Calculated properties

Crystal & Space group & Case & Theory & Remark & Result \\
\hline
zinc-blende silicon carbide & - & Sn-for-C substitution, neutral & HSE06 (partly with r2SCAN force constants) + T-matrix and Boltzmann transport & the same calculation in r2SCAN missed its lab check; may not be converged in the phonon mesh & phonon thermal conductivity at room temperature and a defect density of 1 × 10¹⁷ cm⁻³ 535 W/mK; lattice thermal conductivity at room temperature for a defect concentration of 1 × 10¹⁸ cm⁻³ 500 W/mK; lattice thermal conductivity at room temperature for a defect concentration of 1 × 10¹⁹ cm⁻³ 385 W/mK; phonon thermal conductivity at room temperature and a defect density of 1 × 10²⁰ cm⁻³ 182 W/mK \\
AlN (aluminum nitride) & - & Pd-for-Al substitution, neutral, 3 unpaired electrons, averaged over directions & r2SCAN + T-matrix and Boltzmann transport & this method missed its lab check; leaves out scattering by the defect's spin or reorientation & phonon thermal conductivity at room temperature and a defect density of 1 × 10¹⁷ cm⁻³ 342 W/mK; lattice thermal conductivity at room temperature for a defect concentration of 1 × 10¹⁸ cm⁻³ 325 W/mK; lattice thermal conductivity at room temperature for a defect concentration of 1 × 10¹⁹ cm⁻³ 264 W/mK; phonon thermal conductivity at room temperature and a defect density of 1 × 10²⁰ cm⁻³ 133 W/mK; lattice thermal conductivity (LTC) with 1 × 10^21 defects/cm^3 at room temperature 38.8 W/mK \\
GaN (gallium nitride) & - & Se-for-N substitution, charge +1, no free-carrier scattering, 1e20 defects/cm³, averaged over directions & r2SCAN + T-matrix and Boltzmann transport & this method missed its lab check on dopants that give free carriers & lattice thermal conductivity at room temperature with defect scattering from the mass difference only 165 W/mK \\
GaSb (gallium antimonide) & - & Te-for-Sb substitution, charge +1, no free-carrier scattering, 1e20 defects/cm³ & HSE06 (partly with r2SCAN force constants) + T-matrix and Boltzmann transport & the same calculation in r2SCAN missed its lab check on dopants that give free carriers & lattice thermal conductivity at room temperature with defect scattering from the mass difference only 40.7 W/mK \\
GaAs (gallium arsenide) & - & Cu-for-Ga substitution, charge -2, no free-carrier scattering, 1e20 defects/cm³ & HSE06 (partly with r2SCAN force constants) + T-matrix and Boltzmann transport & the same calculation in r2SCAN missed its lab check on dopants that give free carriers; the defect's scattering is probably a little low; the change in the bonds probably reaches beyond the atoms calculated & lattice thermal conductivity κ$_{L}$ at room temperature for a boundary mean free path of 20 nm 6.28 W/mK; lattice thermal conductivity κ$_{L}$ at room temperature for a boundary mean free path of 100 nm 13.5 W/mK; lattice thermal conductivity κ$_{L}$ at room temperature for a boundary mean free path of 1000 nm 25.2 W/mK \\
alpha-Ga2O3 & R-3c & Fe on Ga's site, neutral, 5 unpaired electrons, 1e20 defects/cm³ & r2SCAN + T-matrix and Boltzmann transport & this method missed its lab check; leaves out scattering by the defect's spin or reorientation & κ$_{lat}$ perpendicular to c at room temperature 16.0 W/mK; lattice contribution to the thermal conductivity in the c direction at room temperature 16.9 W/mK \\
ZnInGaO4 & R3m & Fe on Ga's site, ordered model, neutral, 5 unpaired electrons, 1e20 defects/cm³, averaged over directions & PBEsol (partly with r2SCAN force constants) + T-matrix and Boltzmann transport & the same calculation in r2SCAN missed its lab check; leaves out scattering by the defect's spin or reorientation; the real, disordered material conducts heat much less well & lattice thermal conductivity at room temperature with defect scattering from the mass difference only 23.1 W/mK; lattice thermal conductivity at room temperature with defect scattering from force-constant changes only 23.0 W/mK \\
zinc-blende BP & F-43m & vacancy on B's site, charge -3, no free-carrier scattering & r2SCAN + T-matrix and Boltzmann transport & this method missed its lab check on dopants that give free carriers; a lower structure may have been missed; this charge state may not be the stable one & phonon thermal conductivity at room temperature and a defect density of 1 × 10¹⁷ cm⁻³ 470 W/mK; lattice thermal conductivity at room temperature for a defect concentration of 1 × 10¹⁸ cm⁻³ 451 W/mK; lattice thermal conductivity at room temperature for a defect concentration of 1 × 10¹⁹ cm⁻³ 347 W/mK; phonon thermal conductivity at room temperature and a defect density of 1 × 10²⁰ cm⁻³ 165 W/mK; lattice thermal conductivity (LTC) with 1 × 10^21 defects/cm^3 at room temperature 56.5 W/mK \\
m-hafnium oxide & - & Sn-for-Hf substitution, charge -2, no free-carrier scattering, 1e20 defects/cm³, averaged over directions & r2SCAN + T-matrix and Boltzmann transport & this method missed its lab check on dopants that give free carriers; the host's anharmonic force constants fit less well than usual & lattice thermal conductivity at room temperature with defect scattering from the mass difference only 12.8 W/mK \\
α-beryllium oxide & - & Zn-for-Be substitution, charge -2, no free-carrier scattering, 1e20 defects/cm³, averaged over directions & HSE06 (partly with r2SCAN force constants) + T-matrix and Boltzmann transport & the same calculation in r2SCAN missed its lab check on dopants that give free carriers; the defect's scattering is probably a little low & lattice thermal conductivity at room temperature with defect scattering from force-constant changes only 134 W/mK \\
InP (indium phosphide) & - & Co-for-In substitution, charge -1, 3 unpaired electrons, no free-carrier scattering & HSE06 (partly with r2SCAN force constants) + T-matrix and Boltzmann transport & the same calculation in r2SCAN missed its lab check on dopants that give free carriers; the defect's scattering is probably a little low; leaves out scattering by the defect's spin or reorientation & phonon thermal conductivity at room temperature and a defect density of 1 × 10¹⁷ cm⁻³ 71.6 W/mK; lattice thermal conductivity at room temperature for a defect concentration of 1 × 10¹⁸ cm⁻³ 70.9 W/mK; lattice thermal conductivity at room temperature for a defect concentration of 1 × 10¹⁹ cm⁻³ 65.0 W/mK; phonon thermal conductivity at room temperature and a defect density of 1 × 10²⁰ cm⁻³ 41.4 W/mK; lattice thermal conductivity (LTC) with 1 × 10^21 defects/cm^3 at room temperature 17.2 W/mK \\
cubic diamond (carbon) & - & substitutional Te atom, charge +2, no free-carrier scattering, 1e20 defects/cm³ & PBEsol (partly with r2SCAN force constants) + T-matrix and Boltzmann transport & the same calculation in r2SCAN missed its lab check on dopants that give free carriers; from a small supercell, whose images affect the defect strongly & lattice thermal conductivity at room temperature with defect scattering from the mass difference only 521 W/mK; lattice thermal conductivity at room temperature with defect scattering from force-constant changes only 924 W/mK \\
zinc-blende boron nitride & - & vacancy on the N sublattice, charge +1, no free-carrier scattering & PBEsol (partly with r2SCAN force constants) + T-matrix and Boltzmann transport & the same calculation in r2SCAN missed its lab check on dopants that give free carriers; the defect's scattering is probably a little low; from a small supercell, whose images affect the defect strongly; a lower structure may have been missed; this charge state may not be the stable one & phonon thermal conductivity at room temperature and a defect density of 1 × 10¹⁷ cm⁻³ 867 W/mK; lattice thermal conductivity at room temperature for a defect concentration of 1 × 10¹⁸ cm⁻³ 852 W/mK; lattice thermal conductivity at room temperature for a defect concentration of 1 × 10¹⁹ cm⁻³ 738 W/mK; phonon thermal conductivity at room temperature and a defect density of 1 × 10²⁰ cm⁻³ 419 W/mK; lattice thermal conductivity (LTC) with 1 × 10^21 defects/cm^3 at room temperature 166 W/mK \\
rutile SnO2 & P42/mnm & V on Sn's site, charge +1, no free-carrier scattering, 1e20 defects/cm³ & r2SCAN + T-matrix and Boltzmann transport & this method missed its lab check on dopants that give free carriers; the defect's scattering is probably a little low; the change in the bonds probably reaches beyond the atoms calculated & κ$_{lat}$ perpendicular to c at room temperature 32.1 W/mK; lattice contribution to the thermal conductivity in the c direction at room temperature 45.2 W/mK \\
tetragonal germanium dioxide & - & F-for-O substitution, charge +1, no free-carrier scattering, averaged over directions & PBEsol (partly with r2SCAN force constants) + T-matrix and Boltzmann transport & the same calculation in r2SCAN missed its lab check on dopants that give free carriers; the defect's scattering is probably a little low & phonon thermal conductivity at room temperature and a defect density of 1 × 10¹⁷ cm⁻³ 44.9 W/mK; lattice thermal conductivity at room temperature for a defect concentration of 1 × 10¹⁸ cm⁻³ 44.9 W/mK; lattice thermal conductivity at room temperature for a defect concentration of 1 × 10¹⁹ cm⁻³ 44.5 W/mK; phonon thermal conductivity at room temperature and a defect density of 1 × 10²⁰ cm⁻³ 41.0 W/mK; lattice thermal conductivity (LTC) with 1 × 10^21 defects/cm^3 at room temperature 27.1 W/mK \\
beta-silicon nitride & - & Ga-for-Si substitution, charge -1, no free-carrier scattering, 1e20 defects/cm³, averaged over directions & HSE06 (partly with r2SCAN force constants) + T-matrix and Boltzmann transport & the same calculation in r2SCAN missed its lab check on dopants that give free carriers; the defect's scattering is probably a little low; this method makes the pure crystal's conductivity far too high & lattice thermal conductivity at room temperature with defect scattering from force-constant changes only 144 W/mK \\